First-principles data

crystal  space group  method  remark  top optical phonon [cm⁻¹]
TaNb2Ge6  C222  PBEsol  without LO-TO splitting  266